r²SCAN gives the (103) surface of ScZr2N2 [Immm] (ending in ScZr2N2 over ScZr2N2) an isotropic surface stress f (tensile positive) of 3.3 N/m. HSE06 gives a substitutional Al impurity at the Hf site adjacent to a Li interstitial defect in m-hafnium oxide (remark: shallow levels aren't counted) a highest stable charge state q_max of 1 e. r²SCAN predicts that a (100)-oriented surface of CuGa2PtSr [P4/nmm] (top layer CuGa2PtSr, then CuGa2PtSr) has an E_surf of 1.0 J m-2. HSE06 predicts that Si on N's site next to a vacancy of N in beta-Si3N4 [P63/m] (remark: shallow levels aren't counted) has a highest stable charge state q_max of 3 e and a min. stable charge state of -3 e.